Computed values

Task: estimate the r2SCAN+rVV10 result for a top La atom (originally bonded to 8 Cl) carrying 1 acnac (the surface has 1 Cl fewer; acnac = 4-iminopent-2-en-2-olate) on (10-10) LaCl3 (1.96 nm² surface cell).
Answer: q_Bader(La) 2.17 e, combined Bader charge of the ligands -0.65 e, outward shift of the La atom -0.04 Å, shortest La-surface bond distance, d_min 2.89 Å and number of unbroken bonds between the La atom and the surface 7